Calculated properties

calcite calcium carbonate
functional: G0W0@r²SCAN
calculated G0W0 band gap: 8.86 eV

La₈O₈NS₂F (P2/m)
functional: G0W0@r²SCAN
calculated G0W0 band gap: 3.56 eV

Ba₂CaBeO₄ (P2₁/c)
functional: G0W0@r²SCAN
calculated G0W0 band gap: 5.15 eV

Li₂MgO₂ (P6₃/mmc)
functional: G0W0@r²SCAN
calculated G0W0 band gap: 6.77 eV

BiGaHf₂Ti₄O₁₆ (P2/c)
functional: G0W0@r²SCAN
calculated G0W0 band gap: 3.32 eV

PbSn₃O₈ (C2/c)
functional: G0W0@r²SCAN
calculated G0W0 band gap: 2.46 eV

BaTiN2 (Pbca)
functional: G0W0@r²SCAN
calculated G0W0 band gap: 2.78 eV

SrB2O4 (P21/c)
functional: G0W0@r²SCAN
calculated G0W0 band gap: 9.63 eV

BaPr2Sc2O7 (P42/mnm), against: Si
functional: G0W0@r²SCAN
remark: 4f levels left out
calculated G0W0 band gap: 5.95 eV

Ga₃Al₂O₆(AsO₄) (C2/m)
functional: G0W0@r²SCAN
calculated G0W0 band gap: 6.13 eV

In4Ga3O9(AsO4) (R-3)
functional: G0W0@r²SCAN
calculated G0W0 band gap: 3.12 eV

CsYAl2Sb2Te2 (P-3m1)
functional: G0W0@r²SCAN
calculated G0W0 band gap: 1.60 eV

ZnGaIO6 (P321)
functional: G0W0@r²SCAN
calculated G0W0 band gap: 4.01 eV

cadmium fluoride (P4₂/mnm)
functional: G0W0@r²SCAN
calculated G0W0 band gap: 6.52 eV
lab value: CdF2 (Fm-3m): band gap = 8.0 eV (approximate)

InCrNbO₇ (P3̄)
functional: G0W0@r²SCAN
calculated G0W0 band gap: 3.79 eV

NaTlF₄ (P6₃mc)
functional: G0W0@r²SCAN
calculated G0W0 band gap: 5.67 eV

K2Mg5SnO8 (R-3m)
functional: G0W0@r²SCAN
calculated G0W0 band gap: 5.42 eV

BiSc₂SbO₈ (P2)
functional: G0W0@r²SCAN
calculated G0W0 band gap: 3.52 eV

orthorhombic beryllium silicon nitride
functional: G0W0@r²SCAN
calculated G0W0 band gap: 7.41 eV

BaMg₃CrO₄(PO₄)₂ (P3̄)
functional: G0W0@r²SCAN
calculated G0W0 band gap: 5.33 eV

Ba₃H₂Si₂O₆ (P3̄m1)
functional: G0W0@r²SCAN
calculated G0W0 band gap: 6.88 eV

Ca2Hg5Cd5O10(OH)2Cl2 (R3m)
functional: G0W0@r²SCAN
calculated G0W0 band gap: 3.10 eV

SrNdGaO₄ (Pna2₁), against: CdTe
functional: G0W0@r²SCAN
remark: 4f levels left out
calculated G0W0 band gap: 6.11 eV

KGaHf₂O₆ (Cmcm)
functional: G0W0@r²SCAN
calculated G0W0 band gap: 6.33 eV